{"compound": "a-InGaZnO₄ at a low density of 5.24 g/cm³", "system": "interstitial H (charge 0; as H on metal; nearest metals In at 2.3 Å, Ga at 3.1 Å, In at 3.1 Å, Zn at 3.2 Å and In at 3.2 Å)", "method": "r2SCAN meta-GGA", "remark": "not checked against measurements; a learned potential made the glass; this form is never the stable one in HSE06", "standard deviation of the full EPR spectrum due to In, Ga and H hyperfine splittings [mT]": 36.0, "residual In, Ga and H hyperfine-induced ESR width without the dominant nucleus (SD of the full spectrum about its centre) [mT]": 22.6, "spin participation ratio (as a fraction of a cell of about 170 atoms)": 0.018}